diffusion Monte Carlo on cohesion (with LDA's fixed nodes) run on γ-BLiO2 finished: DMC cohesive energy = 5.92 eV/atom
diffusion Monte Carlo on cohesion (with LDA's fixed nodes) run on CaBe2AsP in P3m1 finished: DMC cohesive energy = 3.70 eV/atom
diffusion Monte Carlo on cohesion (with LDA's fixed nodes) run on Ba6H26Mg7 in Immm finished: DMC cohesive energy = 2.66 eV/atom
diffusion Monte Carlo on cohesion (with LDA's fixed nodes) run on As2Be4Te in I-4m2 finished: DMC cohesive energy = 3.34 eV/atom
diffusion Monte Carlo on cohesion (with LDA's fixed nodes) run on Be9B40 in P1 finished: DMC cohesive energy = 5.55 eV/atom
diffusion Monte Carlo on cohesion (with LDA's fixed nodes) run on Ba2Ca2OP2 in I4/mmm finished: DMC cohesive energy = 4.33 eV/atom
diffusion Monte Carlo on cohesion (with LDA's fixed nodes) run on ClF2 in P-1 finished: DMC cohesive energy = 1.42 eV/atom
diffusion Monte Carlo on cohesion (with LDA's fixed nodes) run on IOF3 in Cm finished: DMC cohesive energy = 2.46 eV/atom
diffusion Monte Carlo on cohesion (with LDA's fixed nodes) run on NO2YZr in P63cm finished: DMC cohesive energy = 7.38 eV/atom
diffusion Monte Carlo on cohesion (with LDA's fixed nodes) run on Be16Al2Si2C11 in P-3m1 finished: DMC cohesive energy = 5.21 eV/atom
diffusion Monte Carlo on cohesion (with LDA's fixed nodes) run on AlITe in P21/m finished: DMC cohesive energy = 3.10 eV/atom
diffusion Monte Carlo on cohesion (with LDA's fixed nodes) run on Be11C4N2 in P3m1 finished: DMC cohesive energy = 5.00 eV/atom